First-principles data

With r2SCAN meta-GGA, we obtain for W<sub>4</sub>ReMo<sub>3</sub>Sn<sub>4</sub> (Amm2) (+1.5% equibiaxial strain in (100)) a theoretical energy gap of 0.00 eV. In experiments on PbWO4 (I41/a), the formation enthalpy is -1121 kJ/mol (298 K). With HSE06 hybrid DFT, we obtain for lead tungsten oxide (PbWO<sub>4</sub>) (I4<sub>1</sub>/amd) a ΔE<sub>f</sub> of -1.87 eV per atom.